Computed values

Formula & Space group & System & Theory & Remark & Result \\
\hline
Rb$_{4}$Mg$_{3}$H$_{10}$ & Cmce & point defect $\mathrm{V_{H}}$, site 8f at 0 0.24 0.36 & r2SCAN with HSE06 band edges & - & unpaired electron count at charge +1 0.00; unpaired electron count at charge 0 1; unpaired electron count at charge -1 0.00 \\
HZO & P2$_{1}$ & point defect $\mathrm{As_{O}}$, site 2a at 0.43 0.14 0.37 & r2SCAN with HSE06 band edges & further charges may be stable & unpaired electron count at charge +3 0.00; unpaired electron count at charge +1 0.00; unpaired electron count at charge 0 1; unpaired electron count at charge -1 0.00 \\